vdW-DF2 run on Ta(NMe2)5 adsorbed on Ir(111), with a quarter layer of O in fcc hollows (2×2), coverage 0.98 per nm², reacted: split into TaC10H28N5 (on Ir and O) and 2 × H (on Ir), 3 C-H bonds opened and 1 N-H bond formed (remark: not checked against measurements; other products may be lower) finished: reactive chemisorption energy, gas-phase reference (negative = exothermic) = -1.61 eV
RPBE//rev-vdW-DF2 run on cyclic C(CC)CHCH(O)CHCHCH adsorbed on the Mo(111) surface (remark: the same calculation in rev-vdW-DF2 missed its lab check) finished: energy of formation from CH4(g), H2O(g) and H2(g) = 9.63 eV